HfWSi$_{3}$C$_{5}$ (P3m1) / r²SCAN / formation energy per atom 0.0 eV per atom
Tl$_{6}$Pd (P4/mmm) / r²SCAN / DOS near E$_{F}$ (about ±0.2 eV) 0.532 states/eV per atom
hexagonal La$_{2}$O$_{3}$, under +3.6% shear between [0001] and [1$\bar{1}$00] / WC (remark: doubtful) / electron effective mass m* 1.36 m_0
ZrNiLa$_{2}$O$_{6}$ (R$\bar{3}$) / r²SCAN (remark: not the ground state) / maximum spin magnetic moment on a single atom 1.680 μB
Cr2Se2ClI (Pmm2), +2% biaxial strain in the (001) plane / PBEsol+DMFT / largest screened d-shell local moment in the paramagnetic phase 3.293 μB / max. d-shell μ$_{inst}$ 3.491 μB
CoIrRu (P3m1), pressure: 8 GPa / GGA-PBEsol / net spin moment 0.5 Bohr magnetons per atom
Cu$_{2}$FeSc$_{8}$ (C2/m) / MACE-MPA-0 (machine-learned potential) / Hill shear modulus 31.72 GPa / isotropic Young's modulus in the Voigt–Reuss–Hill (VRH) scheme 82.91 GPa / Poisson's ratio (Hill) 0.307 / v$_{L}$ (polycrystal) 5.293 km/s / polycrystalline transverse sound velocity 2.793 km/s / elastic Debye temperature θ$_{D}$ 341.6 K
InLa$_{5}$Se$_{4}$ (I4/m), uniaxial strain ε = -1% along [110] / GGA-PBEsol / volume per atom 28 Å³ per atom